DFT results

amorphous InGaZnO4 (cooled at 3 K/ps), In atom (bonded to 5 O; 3.77 Å from the defect) at an O vacancy (charge 0; the missing O was bonded to 1 Ga and 3 Zn; nearest metals Ga at 1.6 Å, Zn at 1.8 Å, Zn at 1.8 Å, Zn at 3.1 Å and Ga at 3.4 Å) by HSE06 on r2SCAN geometries (remark: such values missed their lab check, which had only other elements; a learned potential made the glass) → ¹¹⁵In NMR quadrupolar coupling parameter C_Q 279 MHz
amorphous multicomponent oxide with In, Ga and Zn cations in a mole ratio of 10:1:1, In atom (bonded to 5 O; to 6 O without the defect; 2.84 Å from the defect) at an O vacancy holding one H (charge +1; as H on metal; the missing O was bonded to 3 In and 1 Zn; nearest metals In at 2.1 Å, In at 2.2 Å, Zn at 2.4 Å, In at 2.8 Å and In at 3.4 Å) by DFT-r2SCAN (remark: such values missed their lab check, which had only other elements; a learned potential made the glass) → ¹¹⁵In NMR quadrupolar coupling parameter C_Q -320 MHz, quadrupole asymmetry parameter η 0.47
amorphous In2O3, In atom (bonded to 4 O at 2.03 to 2.08 Å), defect-free, quenched sample 2 by DFT-r2SCAN (remark: such values missed their lab check, which had only other elements; a learned potential made the glass) → ¹¹⁵In NMR quadrupolar coupling parameter C_Q 295 MHz, quadrupole asymmetry parameter η 0.32
amorphous In-Zn oxide (In:Zn = 1:5), In atom (bonded to 5 O; 3.48 Å from the defect) at an O vacancy holding one H (charge +1; as H on metal; the missing O was bonded to 4 Zn; nearest metals Zn at 1.8 Å, Zn at 1.8 Å, Zn at 2.4 Å, Zn at 2.9 Å and Zn at 3.1 Å) by LAK on r2SCAN geometries (remark: such values missed their lab check, which had only other elements; a learned potential made the glass) → ¹¹⁵In NMR quadrupolar coupling parameter C_Q -226 MHz
amorphous In-Ga-Zn oxide (In:Ga:Zn = 4:2:3), In atom (bonded to 5 O; 3.73 Å from the defect) at an O vacancy holding one H (charge +1; as H on metal; the missing O was bonded to 1 In, 1 Ga and 2 Zn; nearest metals Zn at 1.8 Å, Zn at 2.1 Å, In at 2.5 Å, Ga at 2.9 Å and Zn at 3.4 Å) by DFT-r2SCAN (remark: such values missed their lab check, which had only other elements; a learned potential made the glass) → ¹¹⁵In NMR quadrupolar coupling parameter C_Q 206 MHz, quadrupole asymmetry parameter η 0.21